Simulation summary

formula & symmetry & theory & energy of formation [eV/atom] \\
\hline
SbTeBr & Pnma & r2SCAN+D4 & -0.38 \\
NaAgSe & Pca2_1 & r2SCAN meta-GGA & -0.67 \\